Calculated properties

EV93 run on trigonal BaSrS2O8 (P-3m1), La_{Sr} center, 25% La-doped finished: net spin moment of the cell = 1.042 μB, largest spin moment on one atom = 0.372 μB